Computed values

We ran HSE06 (relaxed in HSE06) on F on O's site in amorphous InGaZnO4 (cooled at 3 K/ps) (mean over sites, Fermi level at the conduction band minimum, against ½F2 and ½O2) (remark: a learned potential made the glass; not checked against measurements; some sites trap no further electrons) and found that its formation energy (charge +1) is -0.69 eV. We ran r2SCAN ΔSCF on r2SCAN+rVV10 geometries on a Hf atom (in ClHHfO; bonded to O and Cl, and to 3 O of the surface) of the adsorbed product of the step (O)2HfCl2* + H2O → (O)2HfCl(OH)* + HCl (earlier: HfCl4 binds at O-H and loses Cl as HCl, then the grafted group loses Cl as HCl to another O-H) on a-SiO₂ (4.1 OH/nm²) (coverage 0.69 per nm²) (remark: its lab check passed, but had no case like this; one small patch, and a learned potential made the glass; the surface is metastable, as it has a lower form; its calibration, in a metal, may not carry over; the product may have lower forms; less sure for a transition metal in a compound) and found that its core-level Hf 4f7/2 binding energy (from the vacuum level of the adsorbate-free surface, calibrated to one measured line) is 23.08 eV.